DFT results

Formula & Symmetry & System & Theory & Result \\
\hline
KLiNb$_{2}$O$_{6}$ & R32, rhombohedral & at 12 GPa & PBEsol & calculated smallest direct gap 2.156 eV \\
HfMoN$_{2}$ & P-3m1, trigonal & - & SevenNet-l3i5 (machine-learned potential) & Hill shear modulus 97.69 GPa; polycrystalline Young's modulus (Hill) 268.1 GPa; C$_{11}$ 441.1 GPa; C$_{12}$ 260.7 GPa; C$_{13}$ 292.9 GPa; C$_{33}$ 633.5 GPa \\
orthorhombic tridymite (silica) & C222$_{1}$, orthorhombic & (001) in-plane biaxial strain of +2%, no out-of-plane cell relaxation & Tersoff (force field) & E$_{strained}$ − E$_{unstrained}$ 6.101 meV atom⁻¹; half-trace of the in-plane stress tensor (compression negative) 3.047 GPa \\
Fe$_{2}$SbPSe$_{6}$ & - & free-standing 2D crystal & r²SCAN+rVV10 & net magnetization 0.20 μ_B/atom \\